We ran DFT (r2SCAN) on the fcc Cu Σ13 (320)[001] symmetric tilt grain boundary containing Sb (one solute atom per 0.69 nm²) (remark: not checked against measurements) and found that its ΔE_seg,FS from substitutional bulk Cu, minimum-energy site on either fracture surface, negative if bound is -2.34 eV.